{"formula": "Al2 Ga1 Si1 Sr1", "sg": "P-3m1, no. 164", "case": "uniaxially strained by +1% along [1-100]", "xc": "PET-MAD-S 1.6 (machine-learned potential)", "volume [Å³/atom]": 23.3}